Calculated properties

Compound; Space group; Functional; Result
ordered BaHf₀.₇₅Zr₀.₂₅O₃; P4/mmm, No. 123; MACE-MPA-0 (machine-learned potential); volume per atom 15 Å^3/atom
ordered In₀.₅Ga₀.₅Te; P3m1, No. 156; r²SCAN+D3(BJ); lowest Γ-point phonon frequency excluding acoustic modes (imaginary reported as negative) 16.36 1/cm
TaRh; P4/mmm, No. 123; PBEsol; room-temperature resistivity 13 μΩ-cm
Zr₅TiO₆; P6̄, No. 174; rSCAN; electronic density of states near the Fermi level (within about 0.4 eV) 0.087 states/eV per atom